[r2SCAN+rVV10] a single Co adatom on Mo(110) with Bi in a quarter of its top layer (remark: a lower site may have been missed; the adatom is metastable, as it's lower once it enters or rearranges the surface; functionals disagree on its spin; the added element's arrangement is assumed): distance to the closest Mo atom at the energetically most favorable site = 2.50 Å, vertical adatom height in the most favourable adsorption site, referenced to the clean surface's outermost atom = 0.86 Å, Bader charge at the most stable site = -0.19 e, adatom spin moment magnitude (Hirshfeld) at the preferred adsorption site = 1.93 μB